Calculated properties

Crystal  System  Theory  Remark  Quadrupole coupling C_Q of ⁶⁷Zn [MHz]
amorphous InGaZnO4  Zn atom (bonded to 4 O; 2.69 Å from the defect) at an O vacancy (charge 0; the missing O was bonded to 2 In and 1 Zn; nearest metals Zn at 1.7 Å, In at 1.8 Å, In at 2.2 Å, Zn at 2.7 Å and Zn at 3.1 Å)  HSE06 on r2SCAN geometries  such values missed their lab check; a learned potential made the glass  24.8